{"formula": "CHOH adsorbed on the Mo(321) surface at an ethylbenzene precoverage of 1.2 nm⁻²", "case": "1.67 nm² cell, PhEt: ethylbenzene", "xc": "RPBE//rev-vdW-DF2", "remark": "the same calculation in rev-vdW-DF2 missed its lab check on clean surfaces; the clean surface's cell may differ in width", "weakening of adsorption relative to the clean surface (positive if weaker) [eV]": -0.17}
{"formula": "CH₃O on Ru(101̄5) with 2.4 Me-amd nm⁻² preadsorbed", "case": "1.69 nm² cell, Me-amd: N,N'-dimethylacetamidinate", "xc": "r2SCAN+rVV10//rev-vdW-DF2", "remark": "the same calculation in rev-vdW-DF2 missed its lab check on clean surfaces; the clean surface's cell may differ in width", "weakening of adsorption relative to the clean surface (positive if weaker) [eV]": 0.46}
{"formula": "NH₂NH on Ir(111) with 2.5 Me-amd nm⁻² preadsorbed", "case": "1.61 nm² cell, Me-amd: N,N'-dimethylacetamidinate", "xc": "r2SCAN+rVV10//rev-vdW-DF2", "remark": "the same calculation in rev-vdW-DF2 missed its lab check on clean surfaces; the clean surface's cell may differ in width", "weakening of adsorption relative to the clean surface (positive if weaker) [eV]": 0.60}
{"formula": "Al(CH₃)₃ on Rh(211) precovered with C5HF6O2 (hfac) at 1.7 per nm²", "case": "1.78 nm² cell, hfac: hexafluoroacetylacetonate", "xc": "r2SCAN+rVV10//rev-vdW-DF2", "remark": "the same calculation in rev-vdW-DF2 missed its lab check on clean surfaces; the layer rearranges into a higher form than its reference, and a lower one may exist; an adsorbed state may be short-lived; it may split as it lands; the layer has a lower arrangement that the search missed; the search may have missed a lower arrangement of the layer; the slab's lower magnetic state isn't used; the clean surface's cell may differ in width", "weakening of adsorption relative to the clean surface (positive if weaker) [eV]": -0.18}